Crystal	Symmetry	System	Method	Remark	Result
hexagonal AuBeAs	P6₃mc	-	r2SCAN+D4	-	DOS near E_F (about ±0.2 eV) 0.075 states/eV per atom
tetragonal Ca₃Zn₂Ga	P4/mmm	ε_biax = +1% in the (100) plane	HISS	-	average volume per atom 25.6 Å³/atom
rhombohedral Mg₄SeTe₃	R3m	using the Mg₄STe₃ cell parameters	DFT-PBEsol	without LO-TO splitting	highest phonon wavenumber at q = 0 (without LO–TO splitting) 314 1/cm
trigonal MgCd₃Zn₂Se₆	P3m1	-	DFT-PBEsol	-	orientationally averaged effective hole mass (harmonic average) 0.283 m₀; shear modulus (VRH average) 17.21 GPa; E_Hill 46.66 GPa; second-order elastic constant C11 76.11 GPa; second-order elastic constant C12 42.83 GPa